crystal	symmetry	case	method	Nb-site substitutional solution enthalpy of Mn [eV]	enthalpy of solution of Mn substituting for Nb at the solubility limit [eV]	volume change per Mn atom substituting for Nb [Å³]	E_b(Mn_Nb–vacancy) [eV]
C40 NbSi₂	P6₂22, No. 180	dilute limit of Mn doping	r2SCAN	0.18	0.89	-5.3	0.43